DFT results

A neutral Fe-site vacancy (VFe) (site 1 of 2) in hexagonal Lu-Fe compound LuFe2 (P63/mmc) (36-atom cell) was studied in DFT (PBEsol), where its electronic density of states near the Fermi level (within about 0.4 eV) equals 1.074 states/eV per atom, its spin polarization around the Fermi energy equals -8.48 %, its net spin magnetization integrated over the cell equals 30.62 μB and its highest spin magnetic moment among all atomic sites equals 1.734 μB.
Within HSE12, a neutral Ni-on-Al antisite (NiAl) (12-fold site) in G-phase Ti6Ni7Al16 (29-atom cell) is found to have an electronic density of states near the Fermi level (within about 0.4 eV) of 0.238 states/eV per atom.